hybrid DFT (HSE06) gives vanadium (V, which isn't a vacancy) on Hf's site in monoclinic HfO2 [P21/c] (charge -1, spin 1, about C1 symmetry, nucleus: O with 1 V at 2.02 Å and 2 Hf at 2.02 to 2.10 Å, 2.02 Å from the atom with the most spin) an isotropic hyperfine parameter a for ¹⁷O of 1.19 MHz, an axial component of the ¹⁷O hyperfine tensor, (A∥ − A_iso)/2 of -1.17 MHz, an oxygen-17 quadrupole coupling constant (QCC) of -1.40 MHz, an electric field gradient asymmetry parameter of 0.85, a site spin magnetisation (Voronoi-cell integration) of 0.014 electrons and an atomic p spin population ρp (PAW sphere) of -0.003 electrons.

PBEsol ΔSCF on HSE06 geometries predicts that an O atom (bonded to 1 O at 1.44 Å and 2 Hf at 2.05 to 2.65 Å; 3.1 Å from the defect's centre; 0.3 Å into the monoclinic HfO2 from the interface) at Y on Hf's site (charge +1; 1.0 Å into the monoclinic HfO2 from the interface) in a stack of m-HfO2(001)/a-SiO2 heterostructure (remark: atoms' shifts narrowly missed their lab check; one small model of the interface; a final state kept from drawing electrons into an empty level) has a ΔEB(O 1s) relative to the average inside defect-free monoclinic HfO2 of 2.58 eV, a frozen-orbital (initial-state) contribution to the O 1s BE shift relative to the mean line of the defect-free monoclinic HfO2 interior of 2.37 eV and a screening part of the O 1s XPS chemical shift, measured from the mean line position within the monoclinic HfO2 with the defect absent of 0.21 eV.

ωB97M-V/SMD//B3LYP-D4 predicts that the aqueous cleavage of the Si-Br bond of Si(SiH3)3-Br (a cluster model of silicon after a halogen's etch) by acid hydrolysis with H3O⁺ (3 further explicit waters, etchant at 1 mol/L, associative path) (remark: this method missed its lab check; no saddle was found, so a constrained structure stands in for it; probably too high, as the hydronium must stay beside the bond) has a ΔE(TS2, Si–Br cleavage + H transfer) vs. separated reactants of 18.1 kJ mol⁻¹.

hybrid DFT (HSE06) predicts that a N_O center in alpha-quartz germanium dioxide (total magnetic moment 1 μB for q = 0 and 0 μB for q = -1) has an acceptor ionization energy (−/0) of 3.53 eV and a (−/0) acceptor level below the conduction band of 2.05 eV.